Simulation summary

| compound | symmetry | functional | result |
|---|---|---|---|
| Hf2AlC | R-3m | r²SCAN | 5d-projected local density of states at the Fermi level per eV per hafnium atom 0.34; 3p-projected local density of states at the Fermi level per eV per aluminum atom 0.19; 2p-projected local density of states at the Fermi level per eV per carbon atom 0.052 |
| Fe2Cs9O8 | C2/c | r2SCAN+U | 3d-projected local density of states at the Fermi level per eV per iron atom 1.05; 2p-projected local density of states at the Fermi level per eV per oxygen atom 0.95 |